First-principles data

Ta5N6 (P63/mcm), Sc on Ta's site, the lowest of the inequivalent sites by DFT (r2SCAN) → QTAIM atomic charge q(Sc) 1.86 e, Sc magnetic moment 0 μ_B, relaxation volume 1.1 Å3, nearest Sc–N separation 2.16 Å
4H-silicon carbide, Sc replacing Si complexed with O replacing C, 4H polytype, charge -1, on the C site with 4 Si at 1.88 to 1.90 Å and the Si site with 4 C at 1.88 to 1.89 Å, atom: Sc with 1 O at 2.11 Å and 3 C at 2.12 to 2.28 Å, part of the defect by DFT (r2SCAN) → Sc Bader charge q (ground state) 1.71 e
iridium oxide (IrO2) (P42/mnm), Sc diffusing by the vacancy mechanism, Ir-site substitutional–vacancy pair, vacancy also on the Ir site by DFT (r2SCAN) → Bader charge on Sc in the most stable configuration 2.13 e, local magnetic moment on Sc in the most stable configuration 0 μ_B, defect-induced volume change upon relaxation, lowest-energy state -0.1 Å3, nearest scandium-oxygen separation in the lowest-energy state 2.03 Å
niobium diboride (NbB2) (P6/mmm), Sc replacing Nb by DFT (r2SCAN) → QTAIM atomic charge q(Sc) 1.53 e, Sc magnetic moment 0 μ_B, relaxation volume 0.9 Å3, nearest Sc–B separation 2.44 Å, nearest Sc–Nb separation 3.11 Å